Within LDA, ZnIrSr₂C (No. 123) is found to have a mean atomic volume of 21.1 Å³/atom.

Within PBEsol, Al₂CaS₄ (No. 66) is found to have a ΔHf of -1.44 eV per atom.

SnSeS₄ (No. 10) was studied in r²SCAN+rVV10, where its min. optical phonon freq. at Γ (imag. as negative) equals -87.50 cm-1.

NiPtPdSi₃ (No. 160) was studied in r2SCAN, where its min. optical phonon freq. at Γ (imag. as negative) equals 76.62 cm-1.

Within r2SCAN, BeNaSb (No. 194) is found to have a ΔHf of -0.30 eV per atom.

Within r²SCAN+rVV10, VMoTe₄ (No. 187) (-4.5% axial strain in the [1-100] direction) is found to have a mean atomic volume of 25.3 Å³/atom.

Within PET-OMAD-S (machine-learned potential), MgZr6Sn (P-6m2) is found to have a ΔHf of -0.21 eV per atom.

Within optPBE-vdW, Ag₄Si (No. 65) is found to have a ΔHf of 0.17 eV per atom.

HgSe (No. 62) (-1.5% (100) biaxial strain) was studied in PET-OMAD-S+D3(BJ) (machine-learned potential) (remark: doubtful: it relaxed to a cell whose proportions differ from the given one's by over 8%), where its strain energy equals 2.132 meV per atom and its mean in-plane stress σ∥ (positive = tensile) equals -0.883 GPa.

Within r2SCAN, BaC2N2S2 (C2/c) is found to have a ΔHf of -0.63 eV per atom.

GaZn₂PN₄ (No. 82) was studied in HSE06, where its cell length a equals 4.479 Å, its cell parameter along the c axis equals 8.474 Å, its density ρ equals 5.617 g/cm³, its ⟨dNN⟩ equals 1.786 Å, its minimum first-shell distance around Ga equals 1.930 Å and its maximum first-shell bond length around gallium equals 1.930 Å.

Within MACE-MPA-0 (machine-learned potential), CuAuS (No. 63) (remark: without LO-TO splitting) is found to have an ω_max(Γ) of 332 cm-1.